DFT results

initially bare Rh(111), after adsorbing 16.1 S per nm², 0.75 nm² cell / r²SCAN+rVV10 (remark: a rebuilt layer, which a real surface needn't reach; from a provisional projection; r2SCAN+rVV10's magnetism here may be an artefact) / mean ICOHP of the intact back bonds to Rh before the modification (lifted surface Rh bonded to 3 S of the added atoms) -1.31 eV / mean ICOHP of the intact back bonds to Rh after the modification (lifted surface Rh bonded to 3 S of the added atoms) -0.77 eV